Simulation summary

crystal; case; method; remark; onset of the O K-edge absorption (where the cross-section reaches 0.25 Mb) [eV]; centroid of the O K-edge absorption (over 528 to 548 eV) [eV]; peak energy of the O K-edge absorption (1st of 3 peaks) [eV]; peak energy of the O K-edge absorption (2nd of 3 peaks) [eV]; peak energy of the O K-edge absorption (3rd of 3 peaks) [eV]
melt-quenched amorphous InGaZnO4 (quench rate 270 K/ps); "O atom (neighbours Ga at 1.83 Å (which has 4 O), Zn at 2.07 Å (4 O), Zn at 2.07 Å (3 O), In at 2.14 Å (6 O); 3.06 Å from the defect) at an O vacancy (charge +2; the missing O was bonded to 1 In, 1 Ga and 1 Zn; nearest metals Zn at 2.1 Å, In at 2.5 Å, Ga at 3.0 Å, Ga at 3.1 Å and Ga at 3.5 Å), 1 eV broadening, energies calibrated against the measured ZnO peak"; r²SCAN with a full core hole; "such values missed their lab check; a learned potential made the glass"; 532.39; 538.68; 534.8; 538.2; 541.0